DFT results

the fcc Cu Σ13 (431)[-111] symmetric tilt GB with Ag at the boundary (1.02 at/nm² of solute) was studied in DFT (PBEsol) (remark: the same calculation in r2SCAN missed its lab check), where its segregation energy from its most stable site in bulk Cu (negative if bound) (most stable site) equals -0.61 eV.